| crystal | space group | theory | result | lab value |
|---|---|---|---|---|
| tetragonal ZnLiNaTe₂ | I4̄m2, No. 119 | r²SCAN+rVV10 | net magnetization 0.00 Bohr magnetons per atom | - |
| rhombohedral ScBiO₃ | R3c, No. 161 | G0W0 with spin-orbit coupling | calculated E_gap 4.32 eV | - |
| monoclinic Mn₂Sb₂O₇ | C2/m, No. 12 | r²SCAN+U | B0 93 GPa | - |
| zincite (ZnO) | - | r2SCAN meta-GGA | mass per unit volume 5.72 g/cm3; ΔE vs. competing phases -971 meV/atom; E_coh 3.79 eV/atom | density = 5.61 g/cm³ (theoretical density), cohesive energy = 3.8 eV per atom (heat of atomization, solid oxide) |